DFT results

* (101) surface of α-cristobalite SiO2 with 4.9 Q³ silanols/nm², band of the Mg-O stretch of OH2 bonded to Mg (one mode per cell) at the reacting site before the step Mg-O-H* + Hf(NMe2)4 → Mg-O-Hf(NMe2)3* + HNMe2 (earlier: MgCp2 binds at O-H and loses Cp as CpH, then H2O replaces the grafted group's Cp with OH, releasing CpH), cell area 1.6 nm²: rev-vdW-DF2 (remark: such values missed their lab check in r2SCAN+rVV10; other bonds also changed, which the equation doesn't show; less sure, as it couples to atoms that were held) harmonic frequency ω 427 1/cm